We ran OFR2 on cubic Zr₄N (Pm3̄m) and found that its density of states within about 0.4 eV of the Fermi energy is 0.857 states/eV per atom. We ran r²SCAN+rVV10 on Sb substituting for Te (site 1 of 4) in WTiMo2Te8 (P-6m2) (1 in 24) and found that its density of states within about 0.4 eV of the Fermi energy is 0.317 states/eV per atom. When neutral interstitial Sc in orthorhombic Sc₄Sb₃Se (Cmmm) (32-atom cell) is calculated with GGA-PBEsol, the density of states within about 0.4 eV of the Fermi energy is 0.430 states/eV per atom. We ran DFT-LDA on Sb on the Te site (site 2 of 4) in orthorhombic VMo₃Te₈ (Pmm2) (1 in 16) and found that its density of states within about 0.4 eV of the Fermi energy is 0.603 states/eV per atom, its net spin magnetic moment per cell is 0.004 μ_B and its maximum site-projected spin moment is 0.003 μ_B. When F on the O site (next to 2 Ir and 1 W) in orthorhombic WIrO₅ (Amm2) (1 in 20) is calculated with HSEsol, the density of states within about 0.4 eV of the Fermi energy is 0.167 states/eV per atom. When a neutral Sc vacancy in SrSc2FeO6 (R-3) (30-atom cell) is calculated with OFR2, the density of states within about 0.4 eV of the Fermi energy is 0.110 states/eV per atom, the spin polarization near the Fermi level is -55.79 %, the net spin magnetic moment per cell is 9 μ_B and the maximum site-projected spin moment is 2.259 μ_B. We ran r²SCAN+SOC on tetragonal FeCrRe₈Si₆ (I4̄2m) and found that its density of states within about 0.4 eV of the Fermi energy is 0.633 states/eV per atom, its maximum site-projected spin moment is 2.279 μ_B, its magnitude of the largest atomic orbital magnetic moment is 0.082 μ_B and its E_mix (ref. Re₄CrSi₃ and Re₄FeSi₃, both I4/mcm) is -3.416 meV/atom. When Mn on the Rh site in tetragonal Ni₂RhHf (P4/mmm) (1 in 8) is calculated with r²SCAN, the density of states within about 0.4 eV of the Fermi energy is 0.474 states/eV per atom, the spin polarization near the Fermi level is -42.29 % and the maximum site-projected spin moment is 3.692 μ_B. We ran r²SCAN on trigonal Fe₅Si (P3̄m1) and found that its density of states within about 0.4 eV of the Fermi energy is 0.650 states/eV per atom, its spin polarization near the Fermi level is -34.32 % and its maximum site-projected spin moment is 2.547 μ_B. When O substituting for N in Hf4TiCN4 (I4/m) (1 in 16) is calculated with vdW-DF3-opt2, the density of states within about 0.4 eV of the Fermi energy is 0.325 states/eV per atom. When neutral interstitial O in trigonal Ta₂ScBa₃O₉ (P3̄m1) (30-atom cell) is calculated with r²SCAN+rVV10, the density of states within about 0.4 eV of the Fermi energy is 0.000 states/eV per atom. When In on the Ge site (site 3 of 3) in tetragonal AlPt₃Y₂Ge₄ (P4̄m2) (1 in 16) is calculated with AM05 (remark: doubtful), the density of states within about 0.4 eV of the Fermi energy is 0.327 states/eV per atom. When Ga on the In site in monoclinic InZn₃Ca₂ (Cm) (1 in 4) is calculated with GGA-PBEsol, the density of states within about 0.4 eV of the Fermi energy is 0.479 states/eV per atom. When Sr2Ag5Ga3 (P-4m2) is calculated with r²SCAN+D4, the density of states within about 0.4 eV of the Fermi energy is 0.319 states/eV per atom. When MgTi2Rh3 (P4/mmm) is calculated with vdW-DF-cx, the density of states within about 0.4 eV of the Fermi energy is 0.782 states/eV per atom. When Al on the Ni site in orthorhombic NiTi₄C₂ (Cmcm) (1 in 6) is calculated with r²SCAN, the density of states within about 0.4 eV of the Fermi energy is 0.560 states/eV per atom. When tetragonal Sn₃Y₄La₂O₂ (I4/mmm) is calculated with GGA-PBEsol, the density of states within about 0.4 eV of the Fermi energy is 0.543 states/eV per atom, the G_Hill is 42.73 GPa, the Young's modulus E in the Hill approximation is 107.9 GPa, the C11 is 135.9 GPa, the C12 is 67.00 GPa and the C13 is 36.08 GPa. We ran HISS on Ag on the Pd site (site 3 of 4) in tetragonal In₂NiPd₉ (P4/mmm) (1 in 18) (remark: doubtful: the cells may be in different spin or electronic states, so their differences needn't come from the stated change) and found that its density of states within about 0.4 eV of the Fermi energy is 0.342 states/eV per atom, its spin polarization near the Fermi level is -27.02 % and its net spin magnetic moment per cell is 4.956 μ_B. When neutral O at an interstitial site in orthorhombic Co₃IrSi₂ (Pmc2₁) (24-atom cell) is calculated with DFT-LDA, the density of states within about 0.4 eV of the Fermi energy is 0.949 states/eV per atom, the spin polarization near the Fermi level is -15.50 %, the net spin magnetic moment per cell is 4.786 μ_B and the maximum site-projected spin moment is 0.678 μ_B. When Mn on the Ir site in NiAs-type SnIr (P6₃/mmc) (5.56% Mn) is calculated with GGA-PBEsol, the density of states within about 0.4 eV of the Fermi energy is 0.478 states/eV per atom, the spin polarization near the Fermi level is -7.65 %, the net spin magnetic moment per cell is 3.489 μ_B and the maximum site-projected spin moment is 3.368 μ_B. We ran HSE on a neutral Zn antisite on the Si site (5-fold site) in tetragonal Zn₄CaSi₃ (P4/mmm) (32-atom cell) and found that its density of states within about 0.4 eV of the Fermi energy is 0.181 states/eV per atom. When S on the Se site (site 2 of 6) in trigonal Zr₃HfSe₆Te₂ (P3m1) (1 in 24) is calculated with r²SCAN+D3(BJ), the density of states within about 0.4 eV of the Fermi energy is 0.160 states/eV per atom. When Cr on the Ti site in hexagonal TiB₂ (25% Cr) is calculated with PBEsol+SOC, the density of states within about 0.4 eV of the Fermi energy is 0.297 states/eV per atom, the net spin magnetic moment per cell is 1.113 μ_B, the maximum site-projected spin moment is 1.108 μ_B and the magnitude of the largest atomic orbital magnetic moment is 0.003 μ_B. We ran DFT-LDA on a neutral Ca antisite on the Ir site in monoclinic Ir₂Ca₃B (C2/c) (24-atom cell) and found that its density of states within about 0.4 eV of the Fermi energy is 0.503 states/eV per atom.